{"compound": "NiAs-type TiAs", "space_group": "P63/mmc", "system": "at 6 GPa", "method": "PBEsol", "electronic DOS in a window of about ±0.2 eV centered on the Fermi energy [states/eV per atom]": 0.772, "mean carrier speed at the Fermi energy [10⁵ m/s]": 3.145, "free-carrier plasma energy averaged over all directions [eV]": 3.565, "Drude ħω_p (ab-plane component) [eV]": 3.152, "intraband plasma frequency ωp (E ∥ c) [eV]": 4.274, "direction-averaged ρλ [10⁻¹⁶ Ω m²]": 12.73}